NaUO2(BO3) (Pbcm) by r²SCAN -> first-neighbor distance r(B–O) 1.36 Å, first-neighbor distance r(U–O) 1.81 Å, first-neighbor distance r(Na–O) 2.38 Å
CuSc5Te8 (F-43m, no. 216), evaluated at temperature T = 300 K by r2SCAN+rVV10 -> size of cubic forces relative to harmonic forces in per cent for classical thermal motion 22, four-phonon scattering as a percentage of all scattering of heat-carrying phonons 11, wave-like tunneling share of κL in percent 5
MgNi2O4 (I4_1/a, no. 88) by r2SCAN+U -> local magnetic moment on Ni 0.97 Bohr magnetons
Sr2SnSbP (P21/m), electrons by HSE06 + SOC -> maximum power factor per unit relaxation time (PF/τ) at 300 K 10 ×10¹⁰ W/(m K² s), maximum power factor per unit relaxation time (PF/τ) at 600 K 27 ×10¹⁰ W/(m K² s), maximum power factor per unit relaxation time (PF/τ) at 900 K 42 ×10¹⁰ W/(m K² s)